First-principles data

Ca2 Cu1 Ga1 Rh1 (space group Imm2) by r²SCAN → computed band gap 0.0 eV
Au7 Cu5 Sn1 (space group Imm2) by HSE06 → computed band gap 0.0 eV
Na2 Nb1 S4 Tl1 (space group Fmm2) by HSE06 → computed band gap 2.7 eV
Ba1 Ni1 S4 U1 (space group P-1) by r²SCAN → computed band gap 0.2 eV
Hf1 Ru1 Ti1 (space group Imma) by r²SCAN → computed band gap 0.0 eV
O4 Ta1 Y1 (space group P2_1/c) by HSE06 → computed band gap 4.3 eV [lab value: O4 Ta1 Y1 (phase not stated): optical gap = 5.0 eV (luminescence excitation spectrum)]
Mg1 Nb4 O10 (space group P1) by GW (G0W0@r2SCAN) → computed band gap 1.2 eV
Gd1 Pd2 Th1 (space group Amm2) by r²SCAN → computed band gap 0.0 eV
O12 Ru3 Sr1 (space group R3c) by HSE06 → computed band gap 0.0 eV
F1 Sb1 Sr1 Zn1 (space group P4/nmm) by HSE06 → computed band gap 0.6 eV
Ag2Ni3Cl8 (space group C2/m) by HSE06 → computed band gap 3.5 eV
F1 H1 Mg1 O1 (space group P2_12_12_1) by HSE06 → computed band gap 7.7 eV
C10H10N2O (space group P-1) by r2SCAN+rVV10 → computed band gap 2.9 eV
Cl6 Mn1 Ti1 (space group P-31m) by HSE06 → computed band gap 2.5 eV
Sr2InRuO6 (space group P21/c) by HSE06 → computed band gap 2.6 eV
Cr1 S4 Tl2 U1 (space group P2/m) by HSE06 → computed band gap 0.1 eV
Cr1 N3 Sr2 (space group P-1) by HSE06 → computed band gap 1.9 eV
F1 Nb1 O3 Tl2 (space group I4mm) by HSE06 → computed band gap 2.8 eV
SrCaSe2 (space group P4/mmm) by HSE06 → computed band gap 3.0 eV
Br6 In2 Li1 Pu1 (space group R-3) by HSE06 → computed band gap 2.9 eV
Au2 Si4 Sr3 (space group C2/m) by r²SCAN → computed band gap 0.0 eV
Ac2 K3 Nd1 Se6 (space group C2/m) by HSE06 (remark: 4f levels left out) → computed band gap 3.0 eV
Co1 F4 O2 (space group P-1) by HSE06 → computed band gap 0.1 eV
Cl2 Cs6 S1 (space group Pnnm) by HSE06 → computed band gap 0.0 eV